First-principles data

Calculations on C7H13EuN2O12 in P-1 with r2SCAN+rVV10 yield a N$_{v}$ at 300 K of 3.6e+20 cm⁻³, a splitting between the top valence band and the next same-spin band of 0.04 eV and an energy distance to the opposite-spin VBM of 0.09 eV. With r2SCAN, we obtain for TaNbFe2B2 in Amm2 a formation energy per atom of -0.5 eV atom⁻¹. With r2SCAN+U, we obtain for triclinic Sr$_{10}$Mg$_{4}$FeMo$_{5}$O$_{30}$ in P$\bar{1}$ a formation energy per atom of -2.8 eV atom⁻¹. With r2SCAN, we obtain for monoclinic Ti$_{6}$IrGa$_{3}$ in P2$_{1}$/m a nearest-neighbour bond length d(Ti–Ir) of 2.62 Å, a nearest-neighbour bond length d(Ti–Ga) of 2.66 Å and a Ti–Ti nearest-neighbor distance of 2.71 Å. Calculations on monoclinic HfV$_{2}$O$_{6}$ in Cm with r2SCAN+U yield a bulk elastic modulus of 171 GPa. With r2SCAN+rVV10, we obtain for monoclinic C$_{12}$H$_{12}$N$_{4}$O$_{8}$P$_{2}$Zn$_{2}$ in P2$_{1}$/c an electron density-of-states effective mass of 11 m_e, a conduction band effective density of states N$_{c}$ at 300 K of 9.2e+20 cm⁻³, an energy offset of the second conduction band from the first of 0.00 eV, an effective hole mass of 15 m_e, a density of states effective mass of holes of 17 m_e and a N$_{v}$ at 300 K of 1.8e+21 cm⁻³. With r2SCAN, we obtain for MgIrPd2B in P4/mmm an unscreened plasma frequency of 1.50 eV, an rms band velocity at the Fermi level of 3.48 ×10⁵ m/s, a bulk resistivity × electron mean free path of 88.3 ×10⁻¹⁶ Ω m², a smallest principal plasma frequency of 1.40 eV, a Drude plasma energy (maximum over directions) of 1.67 eV and a product of resistivity and electron mean free path along the most favourable axis of 78.8 ×10⁻¹⁶ Ω m². Calculations on CaFeIn5 in P4/mmm with r2SCAN yield an iron 3d occupation number per atom of 6.7, an occupied Fe 3d band center relative to the Fermi level of -2.68 eV, an indium 5s occupation number per atom of 1.2, an occupied In 5s band center relative to the Fermi level of -5.45 eV, an indium 5p occupation number per atom of 2.2 and an occupied In 5p band center relative to the Fermi level of -3.00 eV.